{"formula": "Ta4Nb4MnFe", "sg": "Cmmm", "xc": "r²SCAN", "remark": "doubtful: the cells may be in different spin or electronic states, so their differences needn't come from the stated change", "ΔE_mix vs. I4/mmm Ta2Nb2Mn and I4/mmm Ta2Nb2Fe [meV/atom]": 20.98}